DFT results

Q: What does RPBE-D3//r²SCAN+rVV10 give for trisilylamine adsorbed on Si(100)-(2×1), with one F on each dimer atom (coverage 0.85 per nm², intact) (remark: not checked against measurements; at best metastable, as a reacted form is lower in r2SCAN+rVV10)?
A: The adsorbate binding energy E$_b$ (more negative = stronger binding) is -0.36 eV.